Computed values

According to PBEsol on rescaled r2SCAN geometries, an unsupported (100) film with a thickness of 1.29 nm, made of Al1 Ni1 (Pm-3m) (9-atomic-layer slab with two Al-terminated surfaces) has a Fermi-level DOS per atom of 0.481 states/(eV atom).

At the DFT-PBEsol level, randomly distributed P_Si substitutional defects in Si2 Ti1 (Fddd) (concentration 18% on the silicon sublattice, 11.9 per 100 sites overall) shows a Fermi-level DOS per atom of 0.24 states/(eV atom).

At the PBEsol + non-self-consistent spin-orbit coupling on rescaled r2SCAN geometries level, a free-standing [110] NW (diameter 1.26 nm) of Si2 W1 (I4/mmm) (42-atom W14Si28 repeat unit) (remark: functionals differ widely on its moments; its moments gain little, and may vanish with more k-points) shows a Fermi-level DOS per atom of 0.472 states/(eV atom).

At the DFT-PBEsol level, randomly distributed Si_Rh substitutional defects in Rh (Fm-3m) (c = 5.8/100 per lattice site) shows a Fermi-level DOS per atom of 1.2 states/(eV atom).

According to LDA on PBEsol geometries, randomly placed Mo vacancies in Mo2N (I41/amd) (12.0 per 100 lattice sites, or 18% of the Mo sites) (remark: the perfect host distorts too; even the perfect host changes shape in PBEsol, so it may not keep this structure) has a Fermi-level DOS per atom of 0.53 states/(eV atom).

At the PBEsol on rescaled r2SCAN geometries level, an unsupported (10-10) film with a thickness of 0.56 nm, made of Mo1 P1 (P-6m2) (asymmetric slab of 4 atomic layers, P-terminated top surface) shows a Fermi-level DOS per atom of 0.564 states/(eV atom).

At the r2SCAN on PBEsol geometries level, randomly distributed N vacancies in N1 Ta1 (Fm-3m) (concentration 12% on the nitrogen sublattice, 5.8 per 100 sites overall) (remark: the perfect host distorts too) shows a Fermi-level DOS per atom of 0.31 states/(eV atom).

According to r2SCAN on PBEsol geometries, antisite disorder in IrSi (Pnma) (long-range order parameter 0.76, where 1 is ordered and 0 random) (remark: the lattice partly rebuilt itself on relaxing; a cell changed shape, which a film might not allow) has a Fermi-level DOS per atom of 0.30 states/(eV atom) and a ΔE per atom with respect to the ideal crystal of 0.242 eV/atom.